Relaxed structures from a DFT study of a Si dangling bond (backed by three O) near the interface of SiO2 on Si(001)

They can include metastable forms and reference structures, such as a clean host or a free molecule. Learned potentials proposed many of the starting structures, and made any amorphous part.

A reaction's end (H7O87Si166, net moment 1 μB), relaxed in HSE06:
260
Lattice="12.1738 0 0 0 12.1738 0 -0.3008 0.1299 29.8115" pbc="T T T"
O 0.977 8.336 0.031
O 5.986 6.082 0.128
Si 9.365 11.261 0.141
O 3.826 1.385 0.238
Si 2.465 8.961 0.453
O 10.435 10.123 0.522
Si 2.279 0.922 0.578
Si 5.305 1.923 0.718
Si 4.5 5.559 0.66
Si 7.466 6.625 0.713
Si 11.732 7.693 0.663
Si 7.126 10.572 0.666
Si 11.912 3.913 0.776
Si 9.566 3.302 0.937
O 9.86 0.346 1.003
Si 2.329 10.987 1.726
Si 3.524 7.34 1.85
Si 6.12 0.084 1.954
Si 1.125 2.434 1.977
Si 12.104 5.88 2.01
Si 7.208 8.596 1.966
Si 10.917 9.443 1.957
Si 4.83 3.739 2.085
Si 8.418 4.977 2.075
Si 9.661 1.403 2.241
Si 0.521 10.419 3.2
Si 4.182 11.562 3.176
Si 2.928 3.142 3.334
Si 1.768 6.642 3.282
Si 5.328 8.01 3.266
Si 6.644 4.287 3.436
Si 10.255 5.561 3.416
Si 9.046 9.094 3.358
Si 7.81 0.689 3.46
Si 11.586 1.778 3.466
Si 3.549 1.223 4.584
Si 1.129 8.547 4.567
Si 10.88 3.675 4.709
Si 2.366 4.916 4.741
Si 5.992 6.18 4.666
Si 4.754 9.803 4.655
Si 8.442 10.961 4.694
Si 12.124 12.111 4.75
Si 7.205 2.483 4.811
Si 9.653 7.346 4.788
Si 1.781 0.612 6.035
Si 5.332 1.833 6.041
Si 11.524 7.971 6.041
Si 2.931 9.154 5.994
Si 6.595 10.365 6.034
Si 9.066 3.073 6.095
Si 0.522 4.302 6.063
Si 4.201 5.528 6.057
Si 7.799 6.734 6.081
Si 10.259 11.557 6.07
Si 9.664 1.229 7.413
Si 1.14 2.453 7.383
Si 4.773 3.675 7.394
Si 8.427 4.901 7.427
Si 12.096 6.131 7.403
Si 3.563 7.351 7.392
Si 7.2 8.556 7.424
Si 10.875 9.754 7.435
Si 2.354 10.965 7.391
Si 5.984 12.193 7.392
Si 7.818 0.635 8.747
Si 11.489 1.857 8.756
Si 2.953 3.075 8.752
Si 6.596 4.268 8.768
Si 10.266 5.519 8.762
Si 1.746 6.721 8.758
Si 5.383 7.931 8.778
Si 9.037 9.14 8.784
Si 0.527 10.393 8.769
Si 4.168 11.57 8.756
Si -0.082 0.051 10.125
Si 3.555 1.24 10.101
Si 7.226 2.454 10.126
Si 10.891 3.69 10.118
Si 2.362 4.895 10.121
Si 5.976 6.085 10.143
Si 9.627 7.3 10.147
Si 1.113 8.543 10.098
Si 4.775 9.76 10.123
Si 8.428 10.991 10.109
Si 2.938 9.13 11.444
Si 1.738 0.658 11.485
Si 5.383 1.839 11.45
Si 9.056 3.094 11.471
Si 0.558 4.27 11.48
Si 4.158 5.484 11.527
Si 7.801 6.671 11.513
Si 11.47 7.92 11.46
Si 6.6 10.389 11.463
Si 10.252 11.618 11.457
Si 9.675 1.285 12.822
Si -0.044 6.098 12.812
Si 7.168 8.541 12.787
Si 10.822 9.759 12.77
Si 2.317 10.953 12.763
Si 5.988 12.214 12.825
Si 1.173 2.475 12.899
Si 4.787 3.623 12.852
Si 8.433 4.857 12.916
Si 3.519 7.339 12.853
Si 8.975 9.188 14.113
Si 0.491 10.318 14.095
Si 4.126 11.541 14.12
Si 7.822 0.733 14.157
Si 11.489 1.882 14.223
Si 10.343 5.503 14.184
Si 5.352 7.974 14.17
Si 3.033 2.992 14.303
Si 6.56 4.218 14.27
Si 1.728 6.689 14.254
Si 9.704 7.394 15.43
Si 8.362 11.052 15.431
Si -0.111 12.132 15.439
Si 5.969 6.158 15.483
Si 3.561 1.062 15.633
Si 10.901 3.699 15.623
Si 2.49 4.885 15.602
Si 1.041 8.54 15.56
Si 4.747 9.786 15.552
Si 7.137 2.384 15.727
Si 7.931 6.58 16.649
Si 10.263 11.417 16.727
Si 2.817 9.339 16.83
Si 6.43 10.912 16.76
Si 1.762 12.221 16.834
Si 8.864 3.546 16.868
Si 0.661 4.292 16.898
Si 11.234 8.457 16.87
Si 5.533 1.023 16.955
Si 4.305 5.555 17.006
O 8.265 5.052 17.132
O 10.729 9.946 17.285
O 2.27 10.765 17.489
O 0.374 5.722 17.626
H 4.794 4.355 17.748
H 10.015 0.124 17.9
O 7.835 7.609 17.921
O 1.035 3.293 18.146
O 3.081 8.413 18.185
O 6.862 10.15 18.17
O 1.28 0.701 18.26
O 9.192 3.085 18.415
O 11.342 7.825 18.381
Si 4.166 7.283 18.638
Si 11.649 6.314 18.811
Si 7.031 8.675 18.81
Si 1.58 2.076 19.032
O 10.296 5.469 18.966
O 5.543 8.066 19.002
Si 4.609 1.351 19.137
O 3.192 2.171 19.235
H 2.054 10.737 19.41
Si 9.636 4.129 19.57
O 4.301 12.006 19.771
O 3.711 6.732 20.144
O 5.621 2.096 20.156
O 0.303 6.283 20.185
O 7.844 8.847 20.201
O 0.788 1.977 20.443
O 10.766 3.416 20.446
O 2.156 10.662 20.395
O 8.389 4.588 20.463
H 1.878 9.732 20.733
O 6.08 5.725 20.785
H 2.469 7.809 20.816
O 10.578 0.892 21.142
O 7.969 1.454 21.111
Si 3.598 11.369 21.058
Si 11.533 2.212 21.158
O 1.704 8.245 21.242
O 8.727 11.16 21.187
Si 4.716 6.342 21.381
Si 6.513 2.013 21.496
Si 7.251 4.899 21.531
Si 0.543 7.099 21.537
Si 8.133 9.703 21.537
Si 9.11 0.465 21.686
O 4.244 10.091 21.74
O 11.404 7.873 22.007
O 6.663 3.501 22.107
O 3.268 0.305 22.162
O 5.044 7.68 22.219
O 4.014 5.211 22.283
O 6.733 9.799 22.331
O 9.186 9.027 22.533
O 5.768 1.05 22.583
O 0.99 5.997 22.613
Si 5.274 9.216 22.641
O 11.79 2.682 22.683
O 7.74 5.811 22.778
O 3.816 2.666 23.144
Si 4.258 1.125 23.184
O 9.894 4.505 23.154
Si 10.414 8.269 23.215
O 9.053 0.609 23.296
Si 3.851 4.221 23.551
Si 11.012 3.543 23.807
Si 8.95 5.628 23.838
O 9.816 6.981 23.988
Si 1.117 5.445 24.121
O 2.43 4.538 24.224
O 5.001 9.392 24.224
O 11.278 9.149 24.262
O 11.308 0.227 24.49
O 4.183 0.431 24.642
Si 9.884 0.972 24.627
O -0.111 4.494 24.573
O 5.012 4.491 24.646
O 10.206 2.549 24.785
O 1.68 11.942 25.006
O 1.207 6.732 25.06
O 4.794 7.032 25.159
O 8.425 5.148 25.275
Si 5.431 8.475 25.504
O 7.052 8.482 25.657
Si 0.209 12.137 25.654
Si 3.073 12.261 25.78
O 9.086 0.491 25.92
Si 4.932 5.579 25.85
Si 11.165 9.359 25.877
O 9.575 9.376 26.114
O 11.896 10.738 26.34
Si 1.135 7.39 26.529
O 0.322 1.297 26.6
O 2.249 8.556 26.571
O 2.906 1.391 26.725
O 3.666 5.195 26.749
O 6.276 5.698 26.716
O 11.864 8.119 26.66
Si 8.064 9.27 26.661
O 3.351 11.007 26.746
Si 7.766 5.082 26.75
O 7.479 10.774 26.795
O 4.809 8.955 26.916
O 7.498 3.56 27.197
Si 8.297 12.113 27.201
Si 3.331 9.494 27.314
Si 1.566 1.914 27.49
O 1.751 3.535 27.636
O 1.403 6.195 27.6
O 7.295 1.055 27.77
Si 2.489 4.988 27.829
O 8.711 5.921 27.76
O 8.155 8.502 28.072
Si 7.302 2.532 28.428
O 9.324 11.713 28.376
Si 8.733 7.173 28.828
O 1.299 1.19 28.907
O 3.03 9.418 28.894
H -0.17 4.272 29.174
H 6.047 10.49 29.228
O 5.902 2.605 29.251
O 3.192 5.162 29.27
O 10.264 7.444 29.344
O 8.563 2.834 29.376

A reaction's end (H7O87Si166, net moment 1 μB), relaxed in HSE06:
260
Lattice="12.1738 0 0 0 12.1738 0 -0.3008 0.1299 29.8115" pbc="T T T"
O 0.984 8.335 0.042
O 5.996 6.084 0.137
Si 9.385 11.264 0.14
O 3.838 1.38 0.255
Si 2.476 8.959 0.436
O 10.451 10.121 0.522
Si 2.287 0.925 0.575
Si 5.316 1.92 0.726
Si 4.507 5.563 0.658
Si 7.481 6.628 0.702
Si 11.742 7.689 0.663
Si 7.144 10.573 0.661
Si 11.927 3.916 0.774
Si 9.582 3.301 0.936
O 9.88 0.336 1.023
Si 2.343 10.986 1.717
Si 3.538 7.347 1.847
Si 6.136 0.08 1.954
Si 1.139 2.438 1.977
Si 12.121 5.88 2.012
Si 7.224 8.598 1.962
Si 10.93 9.442 1.956
Si 4.842 3.742 2.086
Si 8.433 4.981 2.068
Si 9.678 1.405 2.246
Si 0.538 10.419 3.196
Si 4.196 11.562 3.173
Si 2.942 3.147 3.335
Si 1.787 6.646 3.282
Si 5.344 8.017 3.263
Si 6.66 4.291 3.43
Si 10.268 5.565 3.412
Si 9.059 9.098 3.356
Si 7.824 0.692 3.459
Si 11.606 1.78 3.466
Si 3.565 1.225 4.578
Si 1.148 8.551 4.566
Si 10.899 3.68 4.698
Si 2.386 4.922 4.74
Si 6.011 6.186 4.657
Si 4.77 9.808 4.655
Si 8.459 10.965 4.69
Si -0.032 12.111 4.746
Si 7.221 2.488 4.804
Si 9.672 7.351 4.783
Si 1.799 0.611 6.031
Si 5.347 1.84 6.033
Si 11.543 7.976 6.037
Si 2.948 9.157 5.996
Si 6.614 10.376 6.032
Si 9.089 3.073 6.079
Si 0.537 4.308 6.054
Si 4.223 5.535 6.053
Si 7.819 6.742 6.072
Si 10.275 11.559 6.064
Si 6.002 0.033 7.393
Si 9.68 1.233 7.405
Si 1.154 2.457 7.371
Si 4.795 3.683 7.39
Si 8.458 4.902 7.407
Si -0.056 6.136 7.398
Si 3.583 7.351 7.396
Si 7.221 8.565 7.421
Si 10.895 9.759 7.431
Si 2.374 10.969 7.395
Si 7.836 0.653 8.748
Si 11.505 1.858 8.743
Si 2.966 3.085 8.734
Si 6.638 4.266 8.745
Si 10.288 5.522 8.751
Si 1.765 6.718 8.758
Si 5.407 7.939 8.776
Si 9.059 9.148 8.78
Si 0.543 10.4 8.767
Si 4.189 11.58 8.756
Si -0.066 0.061 10.12
Si 3.568 1.26 10.084
Si 7.253 2.475 10.134
Si 10.908 3.69 10.104
Si 2.375 4.887 10.121
Si 6.034 6.082 10.108
Si 9.652 7.303 10.135
Si 1.134 8.547 10.089
Si 4.8 9.769 10.12
Si 8.447 11.005 10.099
Si 5.391 1.86 11.439
Si 2.956 9.141 11.433
Si 1.756 0.676 11.474
Si 9.087 3.127 11.489
Si 0.563 4.25 11.485
Si 4.22 5.47 11.464
Si 7.837 6.682 11.513
Si 11.492 7.92 11.453
Si 6.629 10.397 11.462
Si 10.262 11.64 11.454
Si 10.826 9.766 12.743
Si 2.327 10.972 12.748
Si 5.986 0.055 12.8
Si 9.683 1.307 12.831
Si -0.024 6.09 12.8
Si 3.608 7.322 12.766
Si 7.217 8.554 12.793
Si 1.169 2.457 12.927
Si 4.801 3.643 12.851
Si 8.479 4.897 12.953
Si 0.488 10.322 14.05
Si 7.797 0.781 14.128
Si 1.846 6.617 14.118
Si 5.385 7.987 14.139
Si 9.013 9.218 14.133
Si 4.137 11.554 14.101
Si 10.396 5.559 14.249
Si 11.481 1.847 14.272
Si 3.039 3.013 14.304
Si 6.578 4.239 14.268
Si 1.274 8.505 15.284
Si 8.33 11.106 15.391
Si 5.999 6.187 15.466
Si 9.812 7.499 15.517
Si 4.779 9.794 15.517
Si 12.002 12.045 15.494
Si 3.569 1.078 15.602
Si 2.507 4.906 15.618
Si 7.113 2.4 15.732
Si 10.923 3.709 15.662
Si 7.97 6.625 16.629
Si 6.423 10.941 16.744
Si 1.753 0.077 16.784
Si 2.847 9.342 16.771
Si 10.107 11.511 16.816
Si 8.853 3.558 16.866
H 0.13 9.114 16.934
Si 5.5 1.038 16.992
Si 0.652 4.411 16.954
Si 4.34 5.578 17.001
O 8.288 5.083 17.076
Si 10.92 8.688 17.291
O 2.285 10.786 17.282
O 0.285 5.875 17.598
H 4.831 4.351 17.692
O 10.175 10.085 17.656
H 9.887 0.433 17.793
O 7.826 7.632 17.909
O 1.27 0.836 18.136
O 3.063 8.389 18.1
O 6.861 10.168 18.137
O 1.052 3.44 18.21
O 9.101 3.07 18.412
Si 4.15 7.301 18.634
O 11.057 7.826 18.658
Si 7.013 8.699 18.799
Si 11.576 6.318 18.879
Si 1.577 2.14 19.019
O 10.298 5.363 18.95
O 5.524 8.095 18.96
Si 4.56 1.324 19.209
O 3.187 2.227 19.23
Si 9.587 4.074 19.59
O 4.203 12.023 19.814
O 3.712 6.734 20.125
O 5.621 2.062 20.187
O 0.303 6.223 20.195
O 7.811 8.853 20.19
O 0.761 1.989 20.409
O 10.684 3.332 20.466
O 8.359 4.606 20.462
O 1.977 10.863 20.659
O 6.068 5.758 20.811
H 2.414 7.813 20.939
H 1.687 10.006 20.998
O 8.007 1.497 21.132
Si 3.428 11.378 21.103
O 10.591 0.834 21.172
Si 11.523 2.168 21.166
O 8.665 11.168 21.151
Si 4.693 6.371 21.393
Si 6.53 2.013 21.52
Si 7.232 4.914 21.544
O 1.666 8.094 21.485
Si 8.118 9.7 21.531
Si 0.522 6.949 21.613
Si 9.102 0.443 21.686
O 4.265 10.153 21.74
O 6.649 3.515 22.108
O 11.349 7.674 22.077
O 3.328 0.368 22.226
O 5.004 7.711 22.224
O 4 5.238 22.307
O 6.75 9.755 22.37
O 9.233 9.047 22.474
O 0.895 5.76 22.632
Si 5.245 9.257 22.632
O 5.848 1.065 22.65
O 11.78 2.672 22.682
O 7.75 5.801 22.795
Si 4.325 1.137 23.224
O 3.901 2.689 23.189
O 9.973 4.586 23.19
Si 10.392 8.247 23.225
O 9.039 0.529 23.302
Si 3.89 4.24 23.577
Si 11.017 3.528 23.82
Si 8.952 5.645 23.865
O 9.715 7.047 24.078
Si 1.115 5.342 24.165
O 11.276 9.149 24.242
O 4.994 9.42 24.23
O 2.48 4.521 24.296
O 11.316 0.253 24.491
Si 9.869 0.952 24.612
O 4.242 0.46 24.699
O 10.13 2.54 24.735
O -0.071 4.361 24.676
O 5.061 4.535 24.66
O 1.169 6.685 25.04
O 1.705 11.991 24.997
O 4.807 7.058 25.183
O 8.427 5.111 25.287
Si 5.441 8.509 25.495
Si 0.231 12.158 25.638
O 7.064 8.504 25.652
Si 3.095 12.281 25.785
O 9.094 0.483 25.926
Si 4.96 5.609 25.867
Si 11.186 9.372 25.853
O 9.599 9.409 26.125
O -0.243 10.747 26.313
Si 1.142 7.38 26.493
O 2.273 8.533 26.533
O 0.33 1.308 26.607
O 11.885 8.132 26.643
O 6.301 5.726 26.744
Si 8.085 9.275 26.653
O 2.921 1.397 26.756
Si 7.776 5.077 26.758
O 3.704 5.206 26.778
O 7.49 10.771 26.828
O 3.324 11.013 26.753
O 4.824 8.986 26.916
O 7.491 3.56 27.216
Si 8.31 12.112 27.207
Si 3.331 9.492 27.287
Si 1.574 1.925 27.49
O 1.764 3.546 27.648
O 1.418 6.202 27.588
O 7.306 1.048 27.789
Si 2.503 4.999 27.826
O 8.739 5.899 27.773
O 8.18 8.49 28.059
Si 7.311 2.527 28.436
O 9.346 11.729 28.385
Si 8.75 7.165 28.815
O 1.299 1.211 28.917
O 3.022 9.402 28.873
H -0.154 4.279 29.175
H 6.057 10.487 29.231
O 5.917 2.604 29.27
O 3.186 5.173 29.285
O 8.576 2.825 29.386
O 10.276 7.434 29.354
